With HSE06 on r²SCAN geometries, we obtain for an O atom (bonded to 1 In and 2 Ga; to 2 In and 2 Ga without the defect; 3.16 Å from the defect) at an O vacancy holding two H (charge 0; as two H on metals; the missing O was bonded to 3 Ga; nearest metals Ga at 1.6 Å, Ga at 2.1 Å, Ga at 2.8 Å, Ga at 2.9 Å and Zn at 3.3 Å) in amorphous InGaZnO<sub>4</sub> quenched at 3 K/ps (remark: such values missed their lab check; a learned potential made the glass; includes a lasting rearrangement of the glass) an oxygen-17 quadrupolar coupling C_Q of 3.89 MHz.